DFT results

TiW2ZrSi4 [No. 6], +0.75% biaxial strain parallel to (001) by DFT-r2SCAN → calculated band gap 0.00 eV
YGaBN3 [No. 156] by DFT-r2SCAN → electron effective mass 0.23 electron masses
TiWAl2 [P3m1] by DFT-PBE → density 7.300 g/cm³, mean distance to the nearest neighbour 2.788 Å, lattice constant a 2.868 Å, lattice constant c 27.36 Å, mean distance from the W site to its 12 nearest neighbours 2.841 Å
zinc-blende AlP [F-43m], +3.6% uniaxial strain along [110] by DFT-r2SCAN → lowest optical phonon at the zone centre (negative if imaginary) 422.5 cm⁻¹
CuAl [No. 166] by DFT-PBE → lattice constant a 2.781 Å, lattice constant c 12.38 Å, density 5.441 g/cm³, mean distance to the nearest neighbour 2.614 Å, shortest distance from Al to its first shell of neighbours 2.614 Å, longest distance from Al to its first shell of neighbours 2.781 Å; vs experiment: CuAl (body-centered orthorhombic): density = 5.13 g/cm³
CoMnSc [No. 74] by DFT-r2SCAN (remark: not the ground state; doubtful: it includes the strain energy of another functional's geometry) → formation energy -0.12 eV per atom
NbTaLi2O6 [No. 148], uniaxially strained by +0.8% along [1-100] by DFT-PBE → volume 10.9 Å³ per atom
PbB2GeO6 [No. 148] by HSE06@PBE → calculated band gap 5.03 eV
Si3C2Ge [Imm2] by MS2 → calculated band gap 0.00 eV
GeSiO4 [Imm2] by DFT-r2SCAN → volume 18.8 Å³ per atom
Pd3Ca2Ba2ZnO8 [No. 123] by DFT-PBE (remark: doubtful: it includes the strain energy of another functional's geometry) → formation energy -1.62 eV per atom
VAlGe2 [No. 160] by DFT (LDA) (remark: doubtful: it includes the strain energy of another functional's geometry) → formation energy 0.14 eV per atom
Ag3ScF2Cl4 [I4/mmm] by DFT-PBE → electron effective mass 0.58 electron masses
MoSeTe [P63mc] by DFT-PBE → electron effective mass 0.49 electron masses
cubic BiLi3 [No. 225], uniaxially strained by -0.75% along [111] by PET-OMat-S (machine-learned potential) → lowest optical phonon at the zone centre (negative if imaginary) 150.5 cm⁻¹
Sn2ZnMgO6 [No. 146] by rigid-ion Morse (force field) → elastic constant C44 47.17 GPa, Poisson's ratio (Hill average) 0.312, longitudinal speed of sound in a polycrystal 6.158 km/s, transverse speed of sound in a polycrystal 3.221 km/s, elastic Debye temperature 477.6 K
CoPtFe2 [No. 47], keeping the Fe2PtPd lattice by DFT-PBE → density of states within about 0.2 eV of the Fermi level 1.134 states/eV per atom, mean Fermi velocity 2.813 10⁵ m/s, spin polarisation near the Fermi level -70.93 %, largest spin moment on one atom 2.867 μB
C2GeSi [No. 12] by DFT-PBE → lattice constant a 9.358 Å, lattice constant b 2.777 Å, lattice constant c 7.015 Å, density 4.560 g/cm³, mean distance to the nearest neighbour 1.786 Å, β of the conventional cell 94.56 °
LaC6 [No. 194] by MACE-MPA-0 (machine-learned potential) → bulk modulus 206 GPa
AlInO3 [No. 155], keeping the InGaO3 lattice by HSEsol → calculated smallest direct gap 3.588 eV
Pd3Mn3AsP2 [No. 189] by DFT-PBE → density 7.650 g/cm³, mean distance to the nearest neighbour 2.489 Å, lattice constant a 6.480 Å, lattice constant c 3.707 Å, mean distance from the Pd site to its 12 nearest neighbours 2.792 Å
ZrYCl2, two-dimensional crystal by DFT-PBE → density of states within about 0.2 eV of the Fermi level 0.903 states/eV per atom
Sn2CuAg5 [No. 25], -3% biaxial strain parallel to (001) by DFT-PBEsol → lattice constant a 4.570 Å, lattice constant b 5.648 Å, lattice constant c 5.333 Å, density 10.14 g/cm³, mean distance to the nearest neighbour 2.800 Å, shortest distance from Ag to its first shell of neighbours 2.769 Å
ScSbTe3, two-dimensional crystal by DFT-PBE → ionization energy 5.08 eV
Cs6OCl4 [No. 167], uniaxially strained by -1.6% along [11-20] by DFT-PBEsol → mean transverse strain 0.418 %
SiGe [No. 6] by DFT-PBE → shear modulus (Hill average) 55.15 GPa, Young's modulus (Hill average) 132.7 GPa, Poisson's ratio (Hill average) 0.203, Vickers hardness (empirical estimate) 8.328 GPa, longitudinal speed of sound in a polycrystal 6.225 km/s
SnGe [No. 166], -4.5% biaxial strain parallel to (11-20) by PET-OMat-S (machine-learned potential) → volume 28.8 Å³ per atom
MoWS2Se2 [No. 8], uniaxially strained by +1.2% along [001] by PBE+D3(BJ) → lattice constant a 12.53 Å, lattice constant b 3.209 Å, lattice constant c 11.27 Å, density 7.450 g/cm³, mean distance to the nearest neighbour 2.447 Å, shortest distance from W to its first shell of neighbours 2.403 Å
HfGeO4 [No. 65] by DFT (LDA) → electron effective mass 0.34 electron masses
Mo4SeTe7 [Pm], -2.4% biaxial strain in the (001) plane by rev-vdW-DF2 → lattice constant a 5.923 Å, lattice constant b 3.420 Å, lattice constant c 14.16 Å, density 7.849 g/cm³, mean distance to the nearest neighbour 2.670 Å, shortest distance from Se to its first shell of neighbours 2.540 Å
MnFePtPd9 [P3m1] by MACE-MPA-0 (machine-learned potential) → bulk modulus 161 GPa
GaInNSb [No. 160] by PBEsol+D3(BJ) (remark: doubtful) → mean Fermi velocity 4.103 10⁵ m/s